Formula, Space group, System, Functional, Remark, Result
LaCu3Sb2, #164, -, vdW-DF, doubtful: it includes the strain energy of another functional's geometry, E_f -0.3 eV per atom
W2VSe4Te2, #156, "-3% biaxial strain in (0001), no Poisson relaxation", r²SCAN+D3(BJ), -, density of states N(E) averaged over approximately E_F ± 0.2 eV 0.170 states/eV per atom; spin polarisation near the Fermi level -90.64 %; largest on-site spin moment 1.001 μB
ScCsSe2, R-3m, -, GGA-PBEsol, without LO-TO splitting, ω_max(Γ) 266 cm-1
Fe3CoPt4, P4/mmm, -, EAM (force field), -, isotropic shear modulus μ (Hill approximation) 59.62 GPa; Young's modulus (Voigt–Reuss–Hill average) 163.9 GPa; C11 325.5 GPa; C12 148.5 GPa; C13 198.0 GPa; C33 234.7 GPa